When WTiO4 (Cmmm, No. 65) (at 8 GPa) is calculated with DFT-r2SCAN, the theoretical band gap is 0.0 eV.
We ran PBE+D3(BJ) on CdHgSeTe (R3m, No. 160) (at the lattice parameters of MgHgSeTe) and found that its theoretical band gap is 0.0 eV.
When CoAl (R-3m) (C2/m order) is calculated with DFT (LDA), the theoretical band gap is 0.0 eV. In the lab, CoAl (Pm-3m) shows a band gap of 0 eV (metallic, no gap).
When In6P5As (C222) (+3% biaxial strain in the (001) plane) is calculated with HSE06@PBE, the theoretical band gap is 0.8 eV.
We ran DFT-PBE on Ca2TiSnO6 (I4/m) (on the lattice of Pb2TiSnO6) and found that its theoretical band gap is 2.2 eV.
When GeSi3 (C2/m, No. 12) (-1.5% [100] uniaxial strain) is calculated with HSE06@PBE (remark: doubtful: the k-points may have missed a band edge, or a crossing of bands), the theoretical band gap is 1.0 eV.
We ran HSE06@PBE on Ga2AlAs3 (Imm2, No. 44) (-1.6% [010] uniaxial strain) and found that its theoretical band gap is 1.6 eV.
When Mg2STe (P3m1, No. 156) is calculated with HSE06+D3(BJ), the theoretical band gap is 2.4 eV.
We ran DFT-PBE on K2NbCl3Br3 (R3m, No. 160) and found that its theoretical band gap is 0.0 eV.
We ran DFT-PBE on Ru2Co3Zn5 (P-6m2, No. 187) and found that its theoretical band gap is 0.0 eV.
We ran rev-vdW-DF2 on 2H-CuAlO2 (P63/mmc) and found that its theoretical band gap is 1.8 eV.
When InAlP2 (P-4m2, No. 115) ((001) biaxial strain, ε_∥ = +1%, ε_⊥ = 0) is calculated with DFT-PBE, the theoretical band gap is 1.5 eV. Experiment gives Al0.5In0.5P (alloy, F-43m) a smallest direct gap of 2.61 eV (film, 6e+17 carriers per cm³, p-type cladding layer in laser structure, photoreflectance).
We ran rev-vdW-DF2 on NbWS4 (P-3m1, No. 164) and found that its theoretical band gap is 0.0 eV.
We ran DFT-PBEsol on perovskite KMgF3 ([110] axis strained by +3%, remaining dimensions unchanged) and found that its theoretical band gap is 6.9 eV.
We ran DFT-PBE on TaNbV2O10 (P4, No. 75) and found that its theoretical band gap is 1.7 eV.
We ran revPBE on NiO (P6_3mc, No. 186) (at the lattice parameters of ZnO) and found that its theoretical band gap is 0.0 eV. When unstrained NiO (rock salt, Fm-3m) is measured, the band gap is 3.7 eV.
When Cd3ZnTe4 (Cm, No. 8) ((001) biaxial strain, ε_∥ = +3%, ε_⊥ = 0) is calculated with PW91, the theoretical band gap is 0.5 eV.
We ran DFT (LDA) on TaTiC2 (R-3m, No. 166) (at the lattice parameters of WTiC2) and found that its theoretical band gap is 0.0 eV.
When Cd2InAl3O8 (Cm, No. 8) is calculated with DFT-PBEsol, the theoretical band gap is 1.2 eV.
When CaY2CrO6 (R-3, No. 148) (under biaxial strain of -2% in the (0001) plane) is calculated with DFT-PBEsol, the theoretical band gap is 0.0 eV.
We ran optB88-vdW on Au4Al5Ga3 (P-42m, No. 111) (ordering with P-42m symmetry, 42% of pairs unlike) and found that its theoretical band gap is 0.0 eV.
We ran HSE06+D3(BJ)-ATM on Ba3ZrTi2O9 (Amm2, No. 38) (under biaxial strain of +2% in the (001) plane) and found that its theoretical band gap is 3.6 eV.
We ran PBE+D3 on Sn2GeSi3N8 (Pm, No. 6) (-2.4% [001] uniaxial strain) and found that its theoretical band gap is 1.9 eV.
We ran DFT (LDA) on Ba2SnTiO6 (P4mm, No. 99) (+1.5% shear, axes [001] and [100]) and found that its theoretical band gap is 2.4 eV.